DFT results

RhPd3SnTe in Pmn21 by r2SCAN+rVV10 → mass density 10.64 g/cm^3, ΔE vs. competing phases 111 meV atom⁻¹, cohesive energy Ec 4.56 eV atom⁻¹, electronic density of states at the Fermi level N(EF) 0.40 per eV per atom
Ca3ThN3 in Pm-3m by r2SCAN+rVV10 → mass density 5.15 g/cm^3, ΔE vs. competing phases 45 meV atom⁻¹, cohesive energy Ec 5.24 eV atom⁻¹, electronic density of states at the Fermi level N(EF) 0.06 per eV per atom
KMgBi in P63/mmc by DFT (r2SCAN) → mass density 4.12 g/cm^3, ΔE vs. competing phases 124 meV atom⁻¹, cohesive energy Ec 2.12 eV atom⁻¹
Mo2O3 in Pbcn by r2SCAN+U → mass density 6.86 g/cm^3, ΔE vs. competing phases 20 meV atom⁻¹
V9W3Au6C8 in P31m by DFT (r2SCAN) → mass density 11.98 g/cm^3, ΔE vs. competing phases 65 meV atom⁻¹, cohesive energy Ec 6.03 eV atom⁻¹, electronic density of states at the Fermi level N(EF) 0.53 per eV per atom
Rh4Ga3Sn in P4/mmm by DFT-PBEsol → mass density 10.77 g/cm^3, ΔE vs. competing phases 43 meV atom⁻¹, electronic density of states at the Fermi level N(EF) 0.33 per eV per atom
Ra5BiSc2O7 in P4/mmm by DFT (r2SCAN) → mass density 7.85 g/cm^3, ΔE vs. competing phases -15 meV atom⁻¹, cohesive energy Ec 5.34 eV atom⁻¹, electronic density of states at the Fermi level N(EF) 0.06 per eV per atom
GaAlO2 in Pna21 by DFT (r2SCAN) → mass density 3.76 g/cm^3, ΔE vs. competing phases 221 meV atom⁻¹, cohesive energy Ec 5.32 eV atom⁻¹
IrSiTe in P21/c by r2SCAN+rVV10 → mass density 10.00 g/cm^3, ΔE vs. competing phases -47 meV atom⁻¹, cohesive energy Ec 5.52 eV atom⁻¹
Ra2TeO5 in Pnma by DFT-PBEsol → mass density 8.47 g/cm^3, ΔE vs. competing phases -17 meV atom⁻¹
Ba3IrC in Pmmm by DFT (r2SCAN) → mass density 5.21 g/cm^3, ΔE vs. competing phases 48 meV atom⁻¹, cohesive energy Ec 4.33 eV atom⁻¹, electronic density of states at the Fermi level N(EF) 0.60 per eV per atom
HgZnBe2Te4 in P2221 by r2SCAN+rVV10 → mass density 6.24 g/cm^3, ΔE vs. competing phases 18 meV atom⁻¹, cohesive energy Ec 2.91 eV atom⁻¹
Pb3Mg2Se5 in R-3m by r2SCAN+rVV10 → mass density 6.94 g/cm^3, ΔE vs. competing phases 45 meV atom⁻¹, cohesive energy Ec 3.59 eV atom⁻¹
Ni2InRhO6 in R3 by DFT (r2SCAN) → mass density 6.92 g/cm^3, ΔE vs. competing phases 88 meV atom⁻¹, cohesive energy Ec 4.59 eV atom⁻¹, electronic density of states at the Fermi level N(EF) 0.28 per eV per atom
HgBeO2 in P21 by r2SCAN+rVV10 → mass density 8.17 g/cm^3, ΔE vs. competing phases 92 meV atom⁻¹, cohesive energy Ec 4.23 eV atom⁻¹
CsTi6O6N3 in P-31m by DFT-PBEsol → mass density 4.29 g/cm^3, ΔE vs. competing phases 13 meV atom⁻¹, electronic density of states at the Fermi level N(EF) 0.44 per eV per atom
Sc3HfHgB7 in P-3m1 by DFT (r2SCAN) → mass density 7.13 g/cm^3, ΔE vs. competing phases 21 meV atom⁻¹, cohesive energy Ec 6.05 eV atom⁻¹, electronic density of states at the Fermi level N(EF) 0.30 per eV per atom
V18PtSi18As17 in P4mm by DFT (r2SCAN) → mass density 6.23 g/cm^3, ΔE vs. competing phases 63 meV atom⁻¹, cohesive energy Ec 4.55 eV atom⁻¹, electronic density of states at the Fermi level N(EF) 0.34 per eV per atom
BaSe3S4 in P3 by r2SCAN+rVV10 → mass density 3.76 g/cm^3, ΔE vs. competing phases 68 meV atom⁻¹, cohesive energy Ec 3.42 eV atom⁻¹
trirutile Fe2TeO6 by DFT (r2SCAN) → mass density 5.75 g/cm^3, ΔE vs. competing phases -74 meV atom⁻¹, cohesive energy Ec 4.61 eV atom⁻¹
NaInGe2 in C2221 by r2SCAN+rVV10 → mass density 5.05 g/cm^3, ΔE vs. competing phases 15 meV atom⁻¹, cohesive energy Ec 3.13 eV atom⁻¹
K2CaHgF6 in R3 by DFT (r2SCAN) → mass density 3.94 g/cm^3, ΔE vs. competing phases 46 meV atom⁻¹, cohesive energy Ec 3.87 eV atom⁻¹
Zr4CN in I41md by DFT (r2SCAN) → mass density 6.49 g/cm^3, ΔE vs. competing phases 33 meV atom⁻¹, cohesive energy Ec 6.89 eV atom⁻¹, electronic density of states at the Fermi level N(EF) 0.62 per eV per atom
Se3O4 in P3121 by r2SCAN+rVV10 → mass density 3.86 g/cm^3, ΔE vs. competing phases 99 meV atom⁻¹, cohesive energy Ec 3.33 eV atom⁻¹